First-principles data

When silver at the symmetric [001] tilt boundary Σ13 (510) of bcc molybdenum (dopant on Mo site, 3.95 dopant atoms/nm²) is calculated with PBEsol + Landauer transport (remark: the same calculation in r2SCAN missed its lab check on pure metals' clean boundaries; may not be converged), the specific resistance added to the clean boundary's is 0.436 fΩ m², the specific resistance is 0.996 fΩ m², the mean electron reflection probability is 55.9 % and the Landauer conductance per area is 0.5612 ×10¹⁵ S/m².